First-principles data

InAlAsBi (Pmm2) was studied in DFT (PBEsol), where its a equals 4.337 Å, its b lattice parameter equals 4.404 Å, its c equals 6.220 Å, its ρ equals 5.950 g/cm³, its average nearest-neighbor distance equals 2.609 Å and its average distance from Al to its 4 nearest neighbors equals 2.621 Å.

Within r²SCAN+D3(BJ), a sheet of InGaS2 (two layers, turned 180°, S over In) is found to have an a of 3.711 Å, an average nearest-neighbor distance of 2.429 Å, a thickness d from the bottommost to the topmost atom of 12.95 Å and a center-to-center interlayer distance of 8.057 Å.

Within PBE+D3(BJ), a sheet of InSbTe3 (two layers, parallel, Te over a deeper Te) is found to have an a of 4.266 Å, an average nearest-neighbor distance of 2.980 Å, a thickness d from the bottommost to the topmost atom of 16.90 Å and a center-to-center interlayer distance of 9.798 Å.

A two-dimensional (2D) nanosheet of Cl1 Cr1 P1 was studied in rev-vdW-DF2, where its a equals 3.471 Å, its average nearest-neighbor distance equals 2.352 Å and its thickness d from the bottommost to the topmost atom equals 2.603 Å.

Within PBE+D3(BJ), a two-dimensional (2D) nanosheet of Al1 In1 O3 is found to have an a of 3.120 Å, an average nearest-neighbor distance of 1.979 Å and a thickness d from the bottommost to the topmost atom of 4.836 Å.

Within PBE+D3(BJ), a two-dimensional (2D) nanosheet of WS₂ (tungsten disulphide) (2L, θ = 180°, S atop S) is found to have an a of 3.156 Å, an average nearest-neighbor distance of 2.410 Å, a thickness d from the bottommost to the topmost atom of 9.797 Å and a center-to-center interlayer distance of 6.642 Å.

Within DFT (r2SCAN), WMoCSi (P3m1) is found to have an a of 2.987 Å, a c of 6.499 Å, a ρ of 10.58 g/cm³, an average nearest-neighbor distance of 2.290 Å and an average distance from W to its 3 nearest neighbors of 2.211 Å.

rhombohedral Ga1 Se1 Te1 Tl1 (R3m) was studied in PBE+D3(BJ), where its a equals 4.096 Å, its c equals 24.75 Å, its ρ equals 6.659 g/cm³, its average nearest-neighbor distance equals 2.664 Å and its average distance from Ga to its 4 nearest neighbors equals 2.590 Å.